Simulation summary

With HSE, we obtain for B on Si's site next to B on Si's site in zinc-blende SiGe (space group F-43m) (an ordered alloy) (remark: B_Si–B_Si(-2) can rearrange into a lower defect) a total magnetization for charge state q = -2 of 0 μB.

Calculations on the (10-1) surface of C6H2Cl3OTl (space group C2/c) (ending in H over Cl, from the bulk band edges) with r2SCAN+rVV10 yield an electron affinity χ of 2.44 eV.